Computed values

Task: estimate the r²SCAN+rVV10 result for orthorhombic Cs₂CdBr₃Cl (space group Immm, #71).
Answer: calculated band gap 3.2 eV

Task: estimate the HSE06 result for Cu2MgSiTeSe3 (space group Cm).
Answer: calculated band gap 1.8 eV

Q: What does HSE06 give for trigonal SrCaAu₂Sb₂ (space group P3̄m1, #164)?
A: The calculated band gap is 0.0 eV.

Task: estimate the HSE06 result for monoclinic Li₂PbGeTe₄ (space group Cm, #8).
Answer: calculated band gap 1.1 eV

Task: estimate the HSE06 result for PdIn6Ge2 (space group P-62m).
Answer: calculated band gap 0.0 eV

Task: estimate the HSE06 result for orthorhombic SrSi₂B₂O₈ (space group Pnma, #62).
Answer: calculated band gap 7.5 eV

Q: What does HSE06 give for orthorhombic Ag₂MnGeS₄ (space group Pna2₁, #33)?
A: The calculated band gap is 2.3 eV.

Task: estimate the r²SCAN+rVV10 result for KTa2Cl11 (space group P-1).
Answer: calculated band gap 3.0 eV

Q: What does HSE06 give for orthorhombic Ac₃O₄Br (space group Cmcm, #63)?
A: The calculated band gap is 4.3 eV.

Task: estimate the GW (G0W0 from r²SCAN) result for tetragonal indium(II) sulfide (InS) (space group I4/mmm, #139).
Answer: calculated band gap 0.7 eV
Experiment gives InS (orthorhombic, Pnnm) a band gap of 1.9 eV.

Task: estimate the HSE06 result for Y2In3PuTe6 (space group C2/m).
Answer: calculated band gap 0.6 eV

Task: estimate the HSE06 result for TaOBr3 (space group C2/m).
Answer: calculated band gap 3.4 eV